First-principles data

- ZnCd2Mg2S3Se2 in Cm, monoclinic: PBEsol formation energy -0.92 eV/atom
- CuAl4 in R-3m, (10-11) surface, 7.3 Å film: r2SCAN work function 4.29 eV
- Au2Y2SiGe in Cm, monoclinic: r2SCAN (remark: doubtful: the average over energy may be far from the value at the Fermi level itself, and can even change the other way) density of states within about 0.4 eV of the Fermi level 0.385 states/eV per atom
- HfZr2Ru3 in P-3m1, (10-10) surface, 11.8 Å film: PBEsol work function 3.54 eV
- Cr3K2CsTe6 in C2/m, monoclinic: r2SCAN density 5.062 g/cm³, mean distance to the nearest neighbour 2.975 Å, lattice constant a 7.234 Å, lattice constant b 12.53 Å, lattice constant c 8.549 Å, β of the conventional cell 106.4 °
- L12 Pd3Ti in Pm-3m, cubic, Co(Pd) center, 1 in 24: PBEsol (remark: doubtful) density of states within about 0.4 eV of the Fermi level 0.333 states/eV per atom
- YPd2ZnGa2 in P-3m1, (11-20) surface, 8.5 Å film: HSE06 (remark: doubtful) density of states within about 0.2 eV of the Fermi level 0.368 states/eV per atom
- BiY2Te in R-3m, rhombohedral: PBEsol volume 29.3 Å³/atom
- Sr2ZnPAs in P21/m, (100) surface, 14.1 Å film: SOGGA calculated smallest direct gap 0.393 eV
- NiGeO3(11-20) slab in R-3, rhombohedral, 4.9 Å film: HSE03 calculated band gap 2.87 eV
- YCo2AlC in Cmcm, Cu substituting for Co, 1 in 12: HSE06 density of states within about 0.4 eV of the Fermi level 0.319 states/eV per atom
- BSe in R3m: r2SCAN+D3(BJ) volume 16.2 Å³/atom